Calculated properties

Compound & Symmetry & Case & Method & Remark & Result \\
\hline
ordered Hf₀.₂₅Zr₀.₇₅O₂ & I4̄2m & Zr_Hf×, 48-atom supercell & HSE06 & - & calculated maximum bandgap in the neighbourhood of the Fermi energy 5.794 eV; calculated HOMO-LUMO energy gap ΔEHL 5.794 eV \\
BaF₅IPb₂ (100) & P4/nmm & film thickness 12.0 Å & PBEsol & - & ionisation energy 6.39 eV \\
Pd₂Si (palladium silicide) & P6̄2m & - & vdW-DF3-opt2 & - & density of states N(E) averaged over approximately EF ± 0.4 eV 0.232 states/eV per atom \\
Au3Ag2 & P4/m & - & r2SCAN+SOC & - & density of states N(E) averaged over approximately EF ± 0.4 eV 0.249 states/eV per atom \\
CrMoPt₁₄ & P4/mmm & Cr_Pt× (site 3 of 5), 32-atom supercell & PBEsol & - & density of states N(E) averaged over approximately EF ± 0.4 eV 1.089 states/eV per atom; spin polarisation in the vicinity of the Fermi level 21.01 %; total magnetic moment per cell 6.086 Bohr magnetons; maximum site-projected spin moment 2.517 Bohr magnetons \\
CuMg₃Pd (100) & Cmcm & film thickness 8.9 Å & HSE06 & doubtful: it includes the strain energy of another functional's geometry & E_surf 1.00 J m⁻² \\
InAl2NAs2 & Cm & (010) surface, 3.7 Å film & HSE06 & - & electron affinity 3.60 eV \\
Hg₄O₈STe & P2 & - & rev-vdW-DF2 & - & mean atomic volume 18.3 A^3/atom \\
Sc5Au4In & P4/mmm & (101) surface, 9.9 Å film & LDA & doubtful: it includes the strain energy of another functional's geometry & E_surf 1.73 J m⁻² \\
InAl2B2As5 & Cm & - & SOGGA & - & calculated HOMO-LUMO energy gap ΔEHL 0.000 eV \\
Cu₂Ti (101̄0) & P6/mmm & film thickness 7.3 Å & optB86b-vdW & - & density of states N(E) averaged over approximately EF ± 0.2 eV 1.055 states/eV per atom \\
Sb₂SiZr₆ (101̄0) & P6̄2m & film thickness 19.5 Å & r²SCAN & - & density of states N(E) averaged over approximately EF ± 0.2 eV 0.588 states/eV per atom \\